With DFT (PBE), we obtain for TaNbV3Mn [R3m] (-2% biaxial strain in the (0001) plane) a V/N of 14.4 Å³/atom.

With HSE06 hybrid DFT, we obtain for Cu3NbSe2S2 [Cmm2] (+0.5% biaxial strain in the (001) plane) a calculated minimum direct band gap of 2.875 eV.